Q: What does MS-PBEl give for Hf at the Zr position in ZrScF6 (Fm-3m) (1 out of 4) (remark: doubtful: it includes the strain energy of another functional's geometry)?
A: The substitution energy is 0.13 eV.

Task: estimate the DFT (PBEsol) result for As at the Ge position (site 2 of 3) in Ta3Ti3Ge4 (C2) (1 out of 12).
Answer: substitution energy -0.16 eV

Q: What does OFR2 give for Sn at the Tl position in TlAgLi2Cl6 (R3) (1 out of 4) (remark: doubtful: it includes the strain energy of another functional's geometry)?
A: The substitution energy is -0.57 eV.

Q: What does DFT (r2SCAN) give for Li at the Mg position (12-fold site) in CuScMg2 (C2/m) (1 out of 16)?
A: The substitution energy is 0.29 eV.

Task: estimate the PET-OMAD-S+D3(BJ) (machine-learned potential) result for Pb at the Ag position in SnAg3Y3Se8 (R-3m) (1 out of 6).
Answer: substitution energy -0.70 eV

Q: What does PET-OMAD-S (machine-learned potential) give for Zn at the Ga position (site 1 of 2) in AlGa3N2P2 (Amm2) (1 out of 18)?
A: The substitution energy is 0.66 eV.

Q: What does r2SCAN+SOC give for Sb at the Al position (next to 3 C) in Al8C3N4 (R-3m) (1 out of 24) (remark: doubtful: it includes the strain energy of another functional's geometry)?
A: The substitution energy is 4.26 eV.

Task: estimate the r2SCAN+rVV10 result for Sn substituting for Ga in NbCr4Ga (F-43m) (1 in 4).
Answer: substitution energy 0.20 eV

Task: estimate the BEEF-vdW result for Cd at the Al position in CTAS (Ca3Al3Si2TaO14) (1 out of 9) (remark: doubtful: the cell isn't fully relaxed).
Answer: substitution energy 7.42 eV

Task: estimate the r2SCAN+rVV10 result for Cl substituting for Se (3-fold site) in Ga2Se3 (I41md) (1 in 24) (remark: doubtful).
Answer: substitution energy 1.00 eV

Task: estimate the MACE-MPA-0 (machine-learned potential) result for N at the O position (site 1 of 2) in ScGe2TaO8 (I-4m2) (1 out of 32).
Answer: substitution energy 4.35 eV

Q: What does DFT (r2SCAN) give for O substituting for B in AlB2-type YB2 (P6/mmm) (1 in 16)?
A: The substitution energy is -2.15 eV.

Q: What does PET-MAD-S 1.6 (machine-learned potential) give for B at the S position in NbS (P3m1) (1 out of 18)?
A: The substitution energy is 0.90 eV.

Q: What does DFT (r2SCAN) give for Ti at the Ir position in IrO2 (P42/mnm) (1 out of 8) (remark: doubtful)?
A: The substitution energy is -6.67 eV.

Q: What does PET-OMat-S (machine-learned potential) give for Se at the S position (next to 3 Cr and 1 Ni) in GaNiCr4S8 (I-4m2) (1 out of 16)?
A: The substitution energy is 0.41 eV.

Task: estimate the DFT (PBEsol) result for Ag at the In position in In2Cu3PdZr2 (P-4m2) (1 out of 8).
Answer: substitution energy 0.69 eV